First-principles data

wurtzite gallium(III) nitride, B_Ga-Fe_Ga complex, charge 0, spin 5/2, about C1 symmetry, nucleus: Ga with 4 N at 1.94 to 1.95 Å, 3.17 Å from the atom with the most spin
functional: r²SCAN on HSE06 geometries
⁶⁹Ga quadrupole coupling constant: 4.35 MHz
net unpaired spin inside the atomic Voronoi polyhedron: 0.010 electrons

beta-gallia, Pt_Ga, charge 0, spin 1/2, on the Ga site with 6 O at a mean 2.00 Å, about C1 symmetry, nucleus: Ga with 6 O at 1.93 to 2.13 Å, 3.13 Å from the atom with the most spin
functional: DD-PBE0 on HSE06 geometries
⁶⁹Ga quadrupole coupling constant: 16.4 MHz
net unpaired spin inside the atomic Voronoi polyhedron: -0.001 electrons